Computed values

Calculations on SnZn2O4 (I-42m) with HSEsol yield a calculated direct gap Eg,dir of 2.606 eV.
Experimentally, AlCuSe2 (I-42d) has a band gap of 2.6 eV. With GW (G0W0@r2SCAN), we obtain for AlCuSe2 (P42/m) a calculated direct gap Eg,dir of 3.950 eV.
With vdW-DF3-opt2, we obtain for YMgNO (Pmc21) (at the lattice parameters of MgLaNO) a calculated direct gap Eg,dir of 1.685 eV.
With DD-PBE0, we obtain for Zn2CaPBr3 (Pm) a calculated direct gap Eg,dir of 3.419 eV.
With r2SCANh, we obtain for ordered In0.25Al0.75P0.5Sb0.5 (Cmm2) a calculated direct gap Eg,dir of 1.279 eV.
Calculations on Be5MgS2Te4 (P3m1) (uniaxial [0001] strain of +3%, laterally clamped) with TPSSh yield a calculated direct gap Eg,dir of 1.534 eV, a total energy per atom referenced to zero strain of 7.909 meV/atom and a tension-positive uniaxial stress of 3.930 GPa.
With BLYP, we obtain for chalcopyrite ZnSnN2 (I-42d) (-1% biaxial strain in the (001) plane) a calculated direct gap Eg,dir of 0.220 eV.
With DFT-LDA, we obtain for Be4SO3 (Amm2) (-1% isotropic strain within the (001) plane) a calculated direct gap Eg,dir of 2.761 eV.
Calculations on RbIF (I4/mmm) (at the lattice parameters of CsIF) with r2SCAN+SOC yield a calculated direct gap Eg,dir of 1.617 eV.
With DD-r2SCANH, we obtain for YSc5O9 (P3m1) a calculated direct gap Eg,dir of 6.381 eV.
With HSE06 hybrid DFT, we obtain for ordered CdGe0.5Si0.5As2 (I-4) (under 3 GPa) a calculated direct gap Eg,dir of 1.204 eV.
In experiments on unstrained In2S3 (β, tetragonal, spinel type, I41/amd), the smallest direct gap is 2.03 eV. Calculations on In2S3 (R-3c) ([0001], [1-100] shear strain component = +3%) with evGW0@r2SCAN yield a calculated direct gap Eg,dir of 1.726 eV.
In the lab, CuGaSe2 (chalcopyrite, I-42d) at ambient pressure shows a band gap of 1.68 eV. With MS-B86bl, we obtain for chalcopyrite CuGaSe2 (I-42d) (at 1 GPa) a calculated direct gap Eg,dir of 0.411 eV.
With HSE06 hybrid DFT, we obtain for AlGa2Sb3 (C222) a calculated direct gap Eg,dir of 1.095 eV.
Calculations on AgInAt4 (I-4) (+0.8% biaxial strain in the (001) plane) with HSE06 hybrid DFT yield a calculated direct gap Eg,dir of 2.177 eV.
With HISS, we obtain for In7P6Sb (R3m) a calculated direct gap Eg,dir of 0.363 eV.